DFT results

We ran harmonic transition-state theory on optB88-vdW//rev-vdW-DF2 on the Langmuir–Hinshelwood reaction between N2H4* and Br* giving NH2NH* and HBr* on Mo/N-terminated beta-Mo2N(001) (remark: the same calculation in rev-vdW-DF2 missed its lab check on barriers; a lower minimum lies just before the saddle; no saddle, and the path may rise further) and found that its base-10 logarithm of the per-site forward rate constant in s⁻¹ at 200 °C and unit coverages is -3.4, its base-10 logarithm of the per-site forward rate constant in s⁻¹ at 300 °C and unit coverages is -0.4 and its base-10 logarithm of the per-site forward rate constant in s⁻¹ at 400 °C and unit coverages is 1.8.
When the dissociation of adsorbed Al(CH2CHCH2)(CH3) into adsorbed Al(CH2CHCH2) and CH3 on the Al-terminated Ni2Al3(10-11) surface is calculated with harmonic transition-state theory on rev-vdW-DF2 (remark: this method missed its lab check on barriers; the barrier may be too low, as DFT didn't follow the whole path), the decadic logarithm of the forward rate coefficient in s⁻¹ at 200 °C is 5.2, the decadic logarithm of the forward rate coefficient in s⁻¹ at 300 °C is 6.4, the decadic logarithm of the forward rate coefficient in s⁻¹ at 400 °C is 7.3 and the log₁₀(k_−1/s⁻¹), reverse step, per site with θ = 1 for each reacting adsorbate, T = 300 °C is 4.4.